- amorphous TiO2 with 4.1 OH per nm², reaction Hf(MeCp)2Me(OMe) → Hf(MeCp)2(OMe)* + Me* (Hf(MeCp)2Me(OMe) = methoxo(methyl)bis(methylcyclopentadienyl)hafnium), 1.46 nm² cell, gas at 10 Pa: transition-state theory on ωB97M-V//r²SCAN+rVV10 (remark: r2SCAN+rVV10 missed its lab check on sticking probabilities; a lower path may exist; one patch of a glass that a learned potential made; the product can fall back, so it assumes a further step that takes 1 s; the saddle covers only part of the step; with estimated vibrations) log10 of the net rate per site in s⁻¹ at 150 °C, for this reaction in the absence of competing ones -0.8, log10 of the net rate per site in s⁻¹ at 250 °C, for this reaction in the absence of competing ones -3.1, log10 of the net rate per site in s⁻¹ at 350 °C, for this reaction in the absence of competing ones -5.5, log10 of the net rate per site in s⁻¹ at 450 °C, for this reaction in the absence of competing ones -7.2
- RuO$_{4}$ adsorbed on OH-terminated amorphous Al$_{2}$O$_{3}$ (7.2 OH nm⁻²), 0.90 intact molecules per nm²: rev-vdW-DF2//r²SCAN+rVV10 (remark: not checked against measurements; one small patch, and a learned potential made the glass; the surface is metastable, as it has a lower form) adsorption energy, defined as E(adsorbate/surface) − E(surface) − E(free adsorbate) -0.68 eV
- scandium trialuminide in Pm$\bar{3}$m, No. 221, free-standing (100) nanofilm (thickness 1.02 nm), 5 atomic layers, Al-terminated on both sides, ordered O adlayer of 6 atoms/nm² on the top surface: PBEsol on rescaled r²SCAN geometries N(E$_{F}$) per atom of the conductor 0.293 states/(eV atom)
- clean Cu(111) surface, C atom (bonded to O and Ru, and to Cu of the surface; one of 2 alike) of intact adsorbed tricarbonyl(1,3-cyclohexadiene)ruthenium, coverage = 1.14/nm2: PBEsol ΔSCF on r²SCAN+rVV10 geometries (remark: its lab check passed, but had no case like this; at best metastable, as a reacted form is lower) C 1s BE (vs. E$_{F}$, one-point calibration to experiment) 286.10 eV
- isolated neutral Sb–Te diatomic system, lowest state identified, atoms colliding head-on, vs. initial relative kinetic energy: scalar-relativistic ωB97M-V (remark: not checked against measurements) minimum internuclear distance at a collision energy of 1000 eV 0.741 Å, minimum internuclear distance at a collision energy of 3000 eV 0.533 Å
- Pd$_{5}$Bi$_{2}$ in C2/m, No. 12, r2SCAN-optimized geometry with lattice parameters b < c < a: r²SCAN + Boltzmann transport with a constant mean free path (remark: this method missed its lab check; the bands' parts of the mean Hall coefficient nearly cancel, so unequal scattering could change even its sign) apparent carrier concentration from the magnitude of the mean Hall coefficient at 295 K 21.0 ×10²² cm⁻³, Hall mobility per nm of mean free path at 295 K 0.159 cm²/(V s)
- tetragonal (P42/nmc) ZrO$_{2}$ doped with Sn on 6.25% of the cation sites, plus uncompensated vacancies on 1.56% of the O sites, zero external stress, random alloy modelled by one Zr$_{30}$Sn$_{2}$O$_{63}$ SQS: r2SCAN meta-GGA (remark: the same calculation in r2SCAN+rVV10 missed its lab check) relative energy with respect to the ferroelectric Pca2_1 phase 16.4 meV per formula unit
- amorphous In-Zn oxide (In:Zn = 1:5), Zn atom (bonded to 4 O; 3.52 Å from the defect) at an O vacancy holding one H (charge -1; as H on metal; the missing O was bonded to 3 In; nearest metals In at 2.1 Å, In at 2.1 Å, In at 2.3 Å, In at 3.5 Å and Zn at 3.5 Å): HSE06 on r²SCAN geometries (remark: such values missed their lab check; a learned potential made the glass; it may ionize in a larger cell; metals trap two of the electrons, and in HSE06 such forms are almost never as stable as charge +1) ⁶⁷Zn quadrupole coupling constant (C_Q) 24.1 MHz
- rock-salt lanthanum antimonide: DFT (PBEsol) (remark: without dispersion, so weakly bound layers or chains may lie too far apart) a 6.453 Å; vs observed: a = 6.47 Å (rock-salt)
- the reaction Ni(CH3CH(CH2)NC(CH3)NCH(CH3)CH3)* → Ni* + CH3CH(CH2)NC(CH3)NCH(CH3)CH3* on Al/Ni-terminated NiAl(110): rev-vdW-DF2 (remark: this method missed its lab check; the saddle has no imaginary mode on a rigid slab) activation barrier relative to the adsorbed reactant 0.42 eV
- NH$_{3}$ elimination from gaseous BH(NH$_{3}$)⁺ yielding BH⁺: ωB97M-V//ωB97X-D3(BJ) (remark: not checked against measurements) 0 K dissociation energy 4.17 eV
- rutile SnO2 in P42/mnm, Al on Sn's site, charge +1, spin 1, about C1 symmetry, nucleus: Sn with 6 O at 2.03 to 2.23 Å, 2.23 Å from the atom with the most spin: HSE06 hybrid DFT (remark: the isotropic part lacks core polarization) Fermi contact term of the ¹¹⁹Sn hyperfine interaction 50.4 MHz, A$_{dip}$(¹¹⁹Sn) (A∥ = A$_{iso}$ + 2A_dip) 2.86 MHz
- gas-phase dissociative electron attachment e⁻ + iPrCpH → C8H11⁻ (SMILES C[C](C)C1=CC=CC1) + H, parent molecule: 1-isopropylcyclopentadiene: r²SCAN-D4//ωB97X-D3(BJ) (remark: not checked against measurements) thermodynamic threshold energy at 0 K 2.58 eV
- oxygen monovacancy in the near-interface region of nitrogen-incorporated SiO$_{2}$ on the 4H-SiC polar faces, depth 4.3 Å in a-SiO$_{2}$ from interface 2, C-face 4H-SiC(000$\bar{1}$)/nitrided SiO$_{2}$, site bound to 2 Si: r2SCAN meta-GGA (remark: one site in one model; a metastable level in HSE06; not converged with the cell's size; the same calculation in HSE06 missed its lab check) defect level (+2/+1) above E$_{V}$ of 4H-SiC 0.46 eV
- gas-phase ion-pair formation e⁻ + AcOEt → CH3CHOC(O)CH3⁺ + H⁻ + e⁻, parent molecule: ethyl acetate: ωB97M-V//ωB97X-D3(BJ) (remark: not checked against measurements) thermodynamic threshold energy at 0 K 9.91 eV
- amorphous SiO2 with 4.1 OH per nm², reaction [C3H8Si]H* + RuO4 → [C3H8Si]ORuO2(OH)* at a full inhibitor layer of (dimethylamino)trimethylsilane (bound by SiMe3(NMe2) + H* → SiC3H9* + C2H7N; 2.8 per nm²), less one molecule per cell,, 1.45 nm² cell, gas at 10 Pa: transition-state theory on optB88-vdW//r²SCAN+rVV10 (remark: not checked against measurements; one patch of a glass that a learned potential made; the slab has a lower form; with estimated vibrations) log10 of the net rate per site in s⁻¹ at 150 °C, for this reaction in the absence of competing ones -9.3, log10 of the net rate per site in s⁻¹ at 250 °C, for this reaction in the absence of competing ones -7.8, log10 of the net rate per site in s⁻¹ at 350 °C, for this reaction in the absence of competing ones -8.2
- 4H-silicon carbide, P-N pair (PC–NC), 4H polytype, charge state 0, at the C site with 4 Si neighbors at 1.89 Å and the C site with 4 Si neighbors at 1.88–1.90 Å: r2SCAN meta-GGA net Bader charge of one silicon atom located 3.6 Å from the centre of the defect 2.65 e, 2-atom average of the C net atomic charge (Bader) at 4.0 Å from the defect center -2.74 e, 2-atom average of the C net atomic charge (Bader) at 4.1 Å from the defect center -2.77 e, net Bader charge of one carbon atom located 4.2 Å from the centre of the defect -2.73 e, net Bader charge of one silicon atom located 4.4 Å from the centre of the defect 2.73 e, net Bader charge of one carbon atom located 4.5 Å from the centre of the defect -2.69 e
- an isolated pair of neutral S and Fe atoms, lowest electronic state found, classical scattering by the repulsive part of the potential, by centre-of-mass energy: scalar-relativistic MP2 (remark: not checked against measurements; far from CCSD(T), as second order isn't enough) diffusion cross section at 100 eV 2.84 Å², diffusion cross section at 300 eV 1.77 Å², diffusion cross section at 1000 eV 0.901 Å², diffusion cross section at 3000 eV 0.420 Å²
- decomposition of gaseous SiCl$_{2}$(NH$_{3}$)⁻ (loosely associated fragments) into neutral SiCl(NH$_{3}$) and the Cl⁻ anion: ωB97M-V//ωB97X-D3(BJ) (remark: not checked against measurements) 0 K dissociation energy 1.45 eV
- a-SiO$_{2}$ on monolayer MoS$_{2}$, O atom (bonded to 1 S at 1.57 Å and 1 Si at 1.69 Å with an angle of 148°; 0.0 Å from the defect's centre; 0.3 Å into the amorphous SiO2 from the interface) at an O dangling bond (backed by one Si) (charge +1; 0.3 Å into the amorphous SiO2 from the interface) in a stack: HSE06 on HSE06+D3(BJ) geometries (remark: one small model of the interface; atoms move off their sites) ground-state intrinsic atomic orbital charge q$_{IAO}$ of O -0.80 e
- Pd$_{2}$Al$_{3}$ in P$\bar{3}$m1, No. 164, vacant Pd site (VPd): r²SCAN + defect scattering theory (remark: not checked against measurements) isotropic average of the dilute-limit defect resistivity per at.% 7.76 μΩ cm per at.%, dilute-limit defect resistivity per at.% for current along a 6.73 μΩ cm per at.%, c-axis residual resistivity per atomic percent in the dilute limit 9.82 μΩ cm per at.%
- wet-etch step in which aqueous HF$_{2}$⁻ breaks the Si-H bond of SiGe (modeled as the cluster SiH(GeH$_{3}$)F-H), 3 extra explicit H2O, [etchant] = 1 M, associative pathway: r²SCAN-D4/SMD//B3LYP-D4 (remark: this method missed its lab check) ΔG‡(25 °C, largest rise from reactants or any earlier minimum) 42.8 kJ/mol, lg(k/s⁻¹) per bond from Eyring theory at 25 °C and c(etchant) = 1 mol/L 5.3
- gaseous SiF2I, name: difluoroiodosilyl radical: ωB97M-V//ωB97X-D3(BJ) Si 3p character of the vertically ionized orbital 28 %, Si 3s character of the vertically ionized orbital 28 %, I 5p character of the vertically ionized orbital 27 %, F 2p character of the vertically ionized orbital 11 %, proportion of the orbital losing an electron on vertical ionization that is not described by the free atoms' occupied shells 5 %, RMS radius of the vertically ionized orbital 1.9 Å
- Nb-doped 2H-WS$_{2}$ (P63/mmc) with 3.12% of W sites substituted (5.7×10²⁰ cm⁻³), bulk layered compound, periodic impurities in the neutral charge state, lattice vectors from r2SCAN+rVV10 before doping, SOC off: r²SCAN on r²SCAN+rVV10 geometries (remark: not checked against measurements) E$_{VBM}$ − E$_{F}$ (pristine host, rigid bands, equal hole concentration) 0.357 eV, Fermi-level DOS of the undoped crystal in the rigid-band approximation (RBA) at the same hole density p 2.6e+21 per eV per cm³
- electron-induced dipolar dissociation of gaseous CO$_{2}$ into O⁻ and CO⁺: PBE0-D3(BJ)//ωB97X-D3(BJ) (remark: not checked against measurements) thermodynamic threshold energy at 0 K 18.32 eV
- β-Si$_{3}$N$_{4}$(0001) with 6.0 OH/nm² and 6.0 NH/nm², acetylacetone (enol) adsorbed, 1.50 nm² supercell, gas pressure 10 Pa: transition-state theory on rev-vdW-DF2//r²SCAN+rVV10 (remark: not checked against measurements; the slab has a lower form) lg θ$_{eq}$ for molecular adsorption at 250 °C, with no reactions considered -7.2
- diamond cubic Si in Fd-3m, Te on Si's site next to a vacancy of Si, in the lowest form on its migration path: HSE06 hybrid DFT (remark: the same calculation in r2SCAN missed its lab check) V$_{rel}$ (q = 0) -4.0 Å^3
- a-InGaZnO (In:Ga:Zn = 5:1:3), Zn atom (bonded to 4 O; 3.91 Å from the defect) at an O vacancy (charge 0; the missing O was bonded to 4 In; nearest metals In at 1.7 Å, In at 1.9 Å, In at 2.1 Å, In at 2.6 Å and Zn at 3.2 Å): LAK on r²SCAN geometries (remark: such values missed their lab check; a learned potential made the glass; it may ionize in a larger cell) ⁶⁷Zn quadrupole coupling constant (C_Q) 17.2 MHz
- amorphous In-Zn oxide (In:Zn = 1:1), O atom (neighbours Zn at 2.05 Å (which has 4 O), In at 2.11 Å (4 O), Zn at 2.14 Å (5 O), Zn at 2.14 Å (5 O); 2.36 Å from the defect) at an O vacancy holding one H (charge -1; as H on metal; the missing O was bonded to 3 In and 1 Zn; nearest metals In at 1.7 Å, In at 2.3 Å, In at 2.5 Å, In at 2.5 Å and Zn at 3.5 Å): LAK on r²SCAN geometries (remark: such values missed their lab check; a learned potential made the glass; it may ionize in a larger cell; metals trap two of the electrons, and in HSE06 such forms are almost never as stable as charge +1) C_Q(¹⁷O) -3.12 MHz, asymmetry parameter of the nuclear quadrupole interaction 0.75
- a-Si$_{2}$N$_{2}$O, reaction Si-O + NH3 → Si-NH2 + H-O of one molecule with one Si-O bond, transition state for one representative 1.61 Å bond, attacked Si coordinated to 1 O and 3 N, leaving O coordinated to 2 Si at 163° to that bond: r²SCAN+rVV10 (remark: a learned potential made the glass; the highest of 2 saddles; a higher saddle may lie on the way) imaginary vibrational frequency with the remaining glass atoms frozen 645 1/cm, separation between the Si under attack and the departing O 1.89 Å, distance from the molecule-derived N to the attacked Si site 1.85 Å, interatomic distance between the reacting molecule's N and the migrating H 1.58 Å, internuclear distance r from the migrating H to the leaving-group O 1.07 Å
- SiHOCH(CH$_{2}$N(CH$_{3}$)$_{2}$)(CH$_{3}$)* dissociation to SiH* + dmap* over NiSi(111) (Ni/Si termination), dmap: 1-dimethylamino-2-propoxide: harmonic transition-state theory on r²SCAN+rVV10//rev-vdW-DF2 (remark: the same calculation in rev-vdW-DF2 missed its lab check on barriers; the surface itself rearranges; the saddle has no imaginary mode on a rigid slab; the barrier may be too low, as DFT didn't follow the whole path) lg(k$_{fwd}$/s⁻¹) at 200 °C 12.5, lg(k$_{fwd}$/s⁻¹) at 300 °C 12.5, lg(k$_{fwd}$/s⁻¹) at 400 °C 12.5
- 2L BN (parallel, Ab/Bc), compressive normal stress of 1 GPa across the layers, letters run bottom to top, capital letters denote anions: DFT-LDA (remark: not checked against measurements) vacuum-aligned VBM (upper-side vacuum) -5.964 eV, conduction-band minimum (CBM) measured from the upper-surface vacuum level -1.673 eV